{"compound": "Mg-substituted GaAlAs₂ (P-4m2, 6.25% of Ga atoms replaced, dopant density 6.8×10²⁰ cm⁻³)", "system": "ordered alloy, periodically repeated neutral dopants, lattice constants fixed at the undoped r2SCAN values, no SOC", "method": "DFT-r2SCAN", "remark": "not checked against measurements", "energy of the Γ valley above the CBM (undoped) [eV]": 0.074, "doping shift ΔE_Γ − ΔE_c of the CB valley at Γ relative to the band edge [eV]": 0.043, "E_c(0.94 of Γ→M) − E_CBM in the undoped host [eV]": 0.304, "change on doping in the energy of the conduction valley at 0.94 of the way from Γ to M relative to the band edge [eV]": -0.004}